crystal & space group & system & theory & result \\
\hline
SbTiO3 & R3m & - & MACE-MPA-0 (machine-learned potential) & lowest ω_opt(Γ) (< 0 if imaginary) 133.1 cm^-1 \\
BaCu2Ga5 & Immm & - & DFT-PBEsol & lowest ω_opt(Γ) (< 0 if imaginary) 64.61 cm^-1 \\
Zn2Cd6S7Se & P3m1 & - & SevenNet-0 (machine-learned potential) & lowest ω_opt(Γ) (< 0 if imaginary) 19.53 cm^-1 \\
Ba2CaUO6 & Fm-3m & - & DFT-PBEsol & lowest ω_opt(Γ) (< 0 if imaginary) -153.8 cm^-1; average high-frequency dielectric constant 4.319; long-wavelength index of refraction (isotropic average) 2.078; birefringence (ne − no) 0.000 \\
ZnInPTe & R3m & - & MACE-MPA-0+D3(BJ) (machine-learned potential) & lowest ω_opt(Γ) (< 0 if imaginary) 47.08 cm^-1 \\
ZnHg4Se2Te3 & C2/m & - & SevenNet-0 (machine-learned potential) & lowest ω_opt(Γ) (< 0 if imaginary) -87.26 cm^-1 \\
MoWO6 & P4mm & -1% biaxial strain in the (001) plane & DFT-PBEsol & lowest ω_opt(Γ) (< 0 if imaginary) -409.2 cm^-1 \\
Co5Al6 & Immm & - & DFT-PBEsol & lowest ω_opt(Γ) (< 0 if imaginary) 152.6 cm^-1 \\